First-principles data

A Si atom (bonded to 1 H at 1.49 Å, 2 O at 1.63 Å and 1 Si at 2.44 Å; bonded to the added H; 0.5 Å into the amorphous SiO2 from the Si/SiO2 interface at the channel's upper face) at interstitial H (charge 0; spin moment 1 μB; 1.4 Å into the amorphous SiO2 from the Si/SiO2 interface at the channel's upper face) in a stack of (001) silicon with HfO2 over an interlayer of SiO2 was studied in HSE06 ΔSCF (remark: atoms' shifts narrowly missed their lab check; one small model of the interface; the mean of any spin-split line; the frozen core made Si's shifts 12% too large in test molecules; includes this model's interface dipole), where its core-level Si 2p binding-energy shift (relative to the mean line inside the Si without the defect) equals 2.16 eV. Within PBEsol ΔSCF on HSE06 geometries, a Si atom (bonded to 1 H at 1.49 Å and 3 Si at 2.32 to 2.33 Å; bonded to the added H; 2.0 Å into the Si from the interface) at a Si vacancy with added H (charge -1; 3.0 Å into the Si from the interface) in a stack of SiO2 on Si(001) (model 3) (remark: atoms' shifts narrowly missed their lab check; one small model of the interface; atoms move off their sites; the frozen core made Si's shifts 12% too large in test molecules) is found to have a core-level Si 2p binding-energy shift (relative to the same atom without the defect) of -0.34 eV, an initial-state part of the Si 2p shift (relative to the same atom without the defect) of -0.47 eV and a final-state (screening) part of the Si 2p shift (relative to the same atom without the defect) of 0.13 eV.